Computed values

PBEsol gives CaF2-type nickel disilicide (shear strain of +6.75% between the [110] and [001] directions) a mean density of states in a window of roughly ±0.2 eV centred on E$_F$ of 0.318 states/eV per atom, an average v$_F$ of 6.182 10⁵ m/s, an E(ε) − E(0) of 14.59 meV per atom and a shear stress of 5.195 GPa.
r2SCAN predicts that SrNiSn2Ge [I4mm] has a resistivity ρ at 300 K of 23.8 μΩ-cm.
PET-OMAD-S (machine-learned potential) gives trigonal SrCaZn$_2$Sn$_2$ [P3m1] a lowest q = 0 optical phonon frequency ν$_{opt}$ (minus sign if imaginary) of 81.79 cm^-1.
optB88-vdW predicts that tetragonal YRh$_2$PtB [P4/mmm] (with the lattice vectors of LaRh$_2$PtB) has a mean density of states in a window of roughly ±0.2 eV centred on E$_F$ of 0.074 states/eV per atom.